DFT results

We ran optB88-vdW//r²SCAN+rVV10 on the reaction MoCl5 → MoCl5* (between the inhibitors) at a full inhibitor layer of butanethiol (bound by BuSH → C4H9S* + ½ H2; 5.9 per nm²) on bare Mo(110) (1.54 nm² cell) (remark: not checked against measurements; the inhibitors move aside, over an unknown barrier; the top may be a constrained point on the way into the layer) and found that its transition-state level, with the zero of energy at the separated reactants is 1.51 eV.

We ran rev-vdW-DF2//r²SCAN+rVV10 on the reaction Mo(CO)6 → Mo(CO)5* + CO at a full inhibitor layer of acetylacetone (enol) (bound by Hacac + OH* → C5H7O2* + H2O; 3.6 per nm²) on a-Al$_2$O$_3$ with a surface OH coverage of 7.2 per nm² (slab cell with a surface area of 1.11 nm²) (remark: not checked against measurements; a surface atom is drawn up, over an unknown barrier; an unconfirmed saddle; one patch of a glass that a learned potential made; the slab has a lower form) and found that its transition-state level, with the zero of energy at the separated reactants is 1.59 eV and its transition-state energy relative to the adsorbed state is 1.96 eV.

We ran r²SCAN+rVV10 on the reaction MoO2Cl2 → MoO2Cl2* (in which the surface's O-Si bond parts) at a full inhibitor layer of (dimethylamino)trimethylsilane (bound by SiMe3(NMe2) → SiC3H9* + C2H6N*; 0.7 per nm²) on dehydrated a-SiO$_2$ (1.4 free OH nm⁻², strained and exposed Si) (slab cell with a surface area of 1.45 nm²) (remark: not checked against measurements; an unconfirmed saddle; one patch of a glass that a learned potential made; the slab has a lower form) and found that its transition-state level, with the zero of energy at the separated reactants is -0.14 eV and its transition-state energy relative to the adsorbed state is 0.73 eV.

We ran optB88-vdW//r²SCAN+rVV10 on the reaction SiH(NMe2)3 → Si(NMe2)3* + H* (SiH(NMe2)3 = tris(dimethylamino)silane) at a full inhibitor layer of aniline (bound by aniline → C6H6N* + ½ H2; 2.0 per nm²), less one molecule per cell, on W(110) (clean surface) (slab cell with a surface area of 1.48 nm²) (remark: not checked against measurements; from a constrained structure, not a true saddle) and found that its transition-state level, with the zero of energy at the separated reactants is -2.12 eV.

We ran r²SCAN+rVV10 on the reaction MoO2Cl2 → MoO2Cl2* (between the inhibitors) at a full inhibitor layer of benzotriazole (bound by benzotriazole → C6H4N3* + ½ H2; 5.0 per nm²), less one molecule per cell, on TiN(100) (clean surface) (slab cell with a surface area of 1.78 nm²) (remark: not checked against measurements; the top may be a constrained point on the way into the layer) and found that its transition-state level, with the zero of energy at the separated reactants is 0.57 eV.

We ran rev-vdW-DF2//r²SCAN+rVV10 on the reaction [C2H5O]* + Ru(tmm)(CO)3 → [C2H5O]Ru(tmm)(CO)2* + CO (Ru(tmm)(CO)3 = tricarbonyl(trimethylenemethane)ruthenium) at a full inhibitor layer of ethanol (bound by EtOH → C2H5O* + ½ H2; 4.2 per nm²), less one molecule per cell, on Pt(111) (clean surface) (slab cell with a surface area of 1.67 nm²) (remark: not checked against measurements) and found that its transition-state level, with the zero of energy at the separated reactants is 1.24 eV, its transition-state energy relative to the adsorbed state is 1.80 eV, its ΔE, separated reactants → adsorbed products is 0.84 eV and its overall reaction energy, separated reactants to separated products is 0.99 eV.

We ran ωB97M-V//r²SCAN+rVV10 on the reaction Mo(CO)6 → MoC6O6(NH2)* (in which the surface's Si-N bond parts, with what it took from the surface in brackets) at a full inhibitor layer of acetylacetone (enol) (bound by Hacac + NH2* → C5H7O2* + NH3; 3.4 per nm²) on amorphous Si$_3$N$_4$ with 4.3 NH$_2$ and 4.3 NH per 100 Å² of surface (slab cell with a surface area of 1.16 nm²) (remark: not checked against measurements; from a constrained structure, not a true saddle; its edge-sharing tetrahedra may be unusually reactive; one patch of a glass that a learned potential made; the slab has a lower form) and found that its transition-state level, with the zero of energy at the separated reactants is 3.97 eV, its transition-state energy relative to the adsorbed state is 4.51 eV and its inhibitor-induced shift in transition-state energy (inhibited minus uninhibited surface, each at its best site) is 2.81 eV.

We ran r²SCAN+rVV10 on the reaction HfCp(NMe2)3 → Hf(C5H5)(NMe2)2* + NMe2* (HfCp(NMe2)3 = (cyclopentadienyl)tris(dimethylamido)hafnium) at a full inhibitor layer of butyl(dimethylamino)dimethylsilane (bound by SiMe2(nBu)(NMe2) → SiC8H20N* + ½ H2; 1.3 per nm²) on Cu(111) (clean surface) (slab cell with a surface area of 1.48 nm²) (remark: not checked against measurements; the inhibitors move aside, over an unknown barrier) and found that its transition-state level, with the zero of energy at the separated reactants is 0.62 eV, its transition-state energy relative to the adsorbed state is 1.56 eV, its inhibitor-induced shift in transition-state energy (inhibited minus uninhibited surface, each at its best site) is 1.39 eV and its ΔE, separated reactants → adsorbed products is 0.43 eV.

When the reaction P=O + H2O → P(OH)-OH of one molecule with one P=O bond in Si$_{32}$P$_4$O$_{74}$ supercell representing PSG with Si/P = 8 (one reacting P=O bond (1.45 Å, chosen for a low TS), attacked P center bonded to 4 O in all, the bond's O to 1 P) is calculated with r²SCAN+rVV10 (remark: barely checked against measurements; the glass is a bond-switching model; probably about 0.2 eV too low, to judge by coupled cluster on molecules), the TS energy (relative to the isolated molecule and bare glass) is 0.69 eV and the barrier height from the molecule's lowest-energy configuration adjacent to the bond is 1.27 eV.

When the reaction Si-O + HBr → Si-Br + H-O of one molecule with one Si-O bond in organosilicate glass (SiCOH) with one methyl group to each Si (modelled as Si22C22O33H66) (at one 1.65 Å bond picked for a low product, with the attacked Si bonded to 3 O and 1 C, and the leaving O to 2 Si at an angle of 128° to the bond) is calculated with r²SCAN+rVV10 (remark: barely checked against measurements; the glass is a bond-switching model; probably about 0.2 eV too low, to judge by coupled cluster on molecules), the TS energy (relative to the isolated molecule and bare glass) is 1.08 eV and the barrier height from the molecule's lowest-energy configuration adjacent to the bond is 1.26 eV.

When the reaction Ru(tmm)(CO)3 → Ru(tmm)(CO)2* + CO* (Ru(tmm)(CO)3 = tricarbonyl(trimethylenemethane)ruthenium) at a full inhibitor layer of pyridine (bound by pyridine → C5H4N* + H*; 3.8 per nm²) on bare C54-phase TiSi$_2$(001) (slab cell with a surface area of 1.57 nm²) is calculated with optB88-vdW//r²SCAN+rVV10 (remark: not checked against measurements; from a constrained structure, not a true saddle; the slab has a lower form; the top may be a constrained point on the way into the layer), the transition-state level, with the zero of energy at the separated reactants is 1.74 eV and the inhibitor-induced shift in transition-state energy (inhibited minus uninhibited surface, each at its best site) is 3.93 eV.

When the reaction O-H* + HfCl4 → O-HfCl3* + HCl at a full inhibitor layer of 3-hexyne (bound by hexyne + H* → C6H11*; 2.7 per nm²), less one molecule per cell, on model native oxide of Mo: a-MoO$_3$, 4.1 OH nm⁻² (slab cell with a surface area of 1.46 nm²) is calculated with r²SCAN+rVV10 (remark: not checked against measurements; a surface atom is drawn up, over an unknown barrier; from a constrained structure, not a true saddle; one patch of a glass that a learned potential made; the products lie above the transition state), the transition-state level, with the zero of energy at the separated reactants is -0.74 eV and the inhibitor-induced shift in transition-state energy (inhibited minus uninhibited surface, each at its best site) is -0.06 eV.

When the reaction Si-O + NH3 → Si-NH2 + H-O of one molecule with one Si-O bond in silicon oxycarbide (amorphous, 9 at% C, 0 at% H, model formula Si$_{42}$C$_{10}$O$_{64}$) (lowest value found among bonds of this type) is calculated with PBE0-D3(BJ) on r²SCAN+rVV10 geometries (remark: barely checked against measurements; the glass is a bond-switching model; probably about 0.2 eV too low, to judge by coupled cluster on molecules), the TS energy (relative to the isolated molecule and bare glass) is -0.47 eV.

We ran r²SCAN+rVV10 on the reaction Si-O + HF → Si-F + H-O of one molecule with one Si-O bond in amorphous SiO$_2$ with one OH group per six Si atoms (Si$_{36}$O$_{75}$H$_6$ model) (averaged over 3 representative bonds) (remark: barely checked against measurements; the glass is a bond-switching model; probably about 0.2 eV too low, to judge by coupled cluster on molecules; at some sites the attacked bond doesn't fully break) and found that its TS energy (relative to the isolated molecule and bare glass) is 0.89 eV and its barrier height from the molecule's lowest-energy configuration adjacent to the bond is 1.12 eV.

We ran r²SCAN+rVV10 on the reaction Si-CH3 + H2O → Si-OH + CH4 of one molecule with one Si-CH3 bond in porous low-k organosilicate glass (SiCOH) with two methyl groups per three Si atoms (simulated as Si$_{27}$C$_{18}$O$_{45}$H$_{54}$) (lowest value found among bonds of this type) (remark: barely checked against measurements; the glass is a bond-switching model; probably about 0.2 eV too low, to judge by coupled cluster on molecules; includes a lasting rearrangement of the glass) and found that its TS energy (relative to the isolated molecule and bare glass) is 1.57 eV.

When the reaction HfCp(OMe)3 → Hf(C5H5)(OMe)2* + OMe* (HfCp(OMe)3 = (cyclopentadienyl)trimethoxohafnium) at a full inhibitor layer of acetic acid (bound by AcOH → C2H3O2* + ½ H2; 7.6 per nm²), less one molecule per cell, on Ru(0001) (clean surface) (slab cell with a surface area of 1.57 nm²) is calculated with optB88-vdW//r²SCAN+rVV10 (remark: not checked against measurements; an unconfirmed saddle; the inhibitors move aside, over an unknown barrier), the transition-state level, with the zero of energy at the separated reactants is 1.10 eV, the transition-state energy relative to the adsorbed state is 2.07 eV and the inhibitor-induced shift in transition-state energy (inhibited minus uninhibited surface, each at its best site) is 3.03 eV.

We ran optB88-vdW//r²SCAN+rVV10 on the reaction O-[C6H11]* + Hf(NMe2)4 → O-Hf(NMe2)3* + [C6H11]NMe2 (Hf(NMe2)4 = tetrakis(dimethylamido)hafnium) at a full inhibitor layer of 3-hexyne (bound by hexyne + H* → C6H11*; 2.5 per nm²) on amorphous HfO2 with 6.7 OH per nm² (1.19 nm² cell) (remark: not checked against measurements; an unconfirmed saddle; one patch of a glass that a learned potential made) and found that its transition-state level, with the zero of energy at the separated reactants is 0.42 eV and its transition-state energy relative to the adsorbed state is 1.44 eV.

We ran PBE0-D3(BJ) on r²SCAN+rVV10 geometries on the reaction Si-O + H2 → Si-H + H-O of one molecule with one Si-O bond in OSG (SiCOH) with one methyl group per three Si atoms (modeled as Si$_{30}$C$_{10}$O$_{55}$H$_{30}$) (attack on Si bonded to 4 O, cleaving one typical 1.6 Å bond to O that bridges 2 Si at 164°) (remark: barely checked against measurements; the glass is a bond-switching model; probably about 0.2 eV too low, to judge by coupled cluster on molecules) and found that its TS energy (relative to the isolated molecule and bare glass) is 2.65 eV and its barrier height from the molecule's lowest-energy configuration adjacent to the bond is 2.72 eV.

We ran RPBE//r²SCAN+rVV10 on the reaction SiH2(g) → SiH2* (addition to dangling bonds; the Si atom bridges the two sites) at two neighbouring atoms of a step's edge (bare C and bare C) on otherwise H-passivated 4H-SiC(0001) surface with bilayer-high steps (lateral cell area of 2.62 nm²) (remark: r2SCAN+rVV10 missed its lab check on barriers; a lower path may exist; a spin crossing wasn't calculated; a structure isn't fully relaxed) and found that its ΔE‡ measured from the infinitely separated reactants is -3.07 eV.

We ran r²SCAN+rVV10 on the reaction [C5H7O2]* + Hf(NMe2)4 → NMe2* + [C5H7O2]Hf(NMe2)3* (Hf(NMe2)4 = tetrakis(dimethylamido)hafnium) at a full inhibitor layer of acetylacetone (enol) (bound by Hacac → C5H7O2* + ½ H2; 2.7 per nm²) on bare Co(0001) (1.47 nm² cell) (remark: not checked against measurements; a higher saddle may lie on the way; an unconfirmed saddle) and found that its transition-state level, with the zero of energy at the separated reactants is 2.09 eV and its transition-state energy relative to the adsorbed state is 2.84 eV.

When the reaction Si-H* + HfCl4 → Si-Cl* + HfHCl3 at a full inhibitor layer of butylphosphonic acid (bound by BuPO3H2 + H* → PC4H10O3* + H2; 5.1 per nm²), less one molecule per cell, on silicon (100) surface, 2×1 dimer reconstruction, with one hydrogen atom on each dimer atom (slab cell with a surface area of 1.18 nm²) is calculated with rev-vdW-DF2//r²SCAN+rVV10 (remark: not checked against measurements), the transition-state level, with the zero of energy at the separated reactants is 1.06 eV, the transition-state energy relative to the adsorbed state is 1.87 eV, the inhibitor-induced shift in transition-state energy (inhibited minus uninhibited surface, each at its best site) is 0.37 eV, the ΔE, separated reactants → adsorbed products is 0.67 eV and the overall reaction energy, separated reactants to separated products is 1.23 eV.

We ran r²SCAN+rVV10 on the reaction Si-N + H2O → Si-OH + H-N of one molecule with one Si-N bond in SiOCN glass (H atomic fraction 11%, model stoichiometry Si$_{40}$O$_{40}$N$_{18}$C$_{10}$H$_{14}$) (at one 1.73 Å bond chosen for a low-energy saddle point, where the attacked Si has 2 O, 1 N and 1 C neighbours and the leaving N has 3 Si, its other bonds lying at 107° and 135° to this one) (remark: barely checked against measurements; the glass is a bond-switching model; probably about 0.2 eV too low, to judge by coupled cluster on molecules; the attacked bond doesn't fully break) and found that its TS energy (relative to the isolated molecule and bare glass) is 0.41 eV and its barrier height from the molecule's lowest-energy configuration adjacent to the bond is 0.94 eV.

When the reaction O-H* + Hf(NMe2)4 → O-Hf(NMe2)3* + HNMe2 (Hf(NMe2)4 = tetrakis(dimethylamido)hafnium) at a full inhibitor layer of butylphosphonic acid (bound by BuPO3H2 + OH* → PC4H10O3* + H2O; 3.4 per nm²) on amorphous TiO2 with 4.1 OH per nm² (1.46 nm² cell) is calculated with HSE06-D3(BJ)//r²SCAN+rVV10 (remark: not checked against measurements; from a constrained structure, not a true saddle; one patch of a glass that a learned potential made), the transition-state level, with the zero of energy at the separated reactants is 5.46 eV, the transition-state energy relative to the adsorbed state is 6.52 eV and the inhibitor-induced shift in transition-state energy (inhibited minus uninhibited surface, each at its best site) is 7.79 eV.